HfTa5 (space group Cmmm) was studied in r²SCAN, where its elastic constant C11 equals 257 GPa, its elastic constant C12 equals 121 GPa, its elastic constant C13 equals 143 GPa, its elastic constant C22 equals 266 GPa, its elastic constant C23 equals 160 GPa and its elastic constant C33 equals 235 GPa.
Within r²SCAN, SrZnGa (space group Imm2) is found to have a compression modulus of 44 GPa.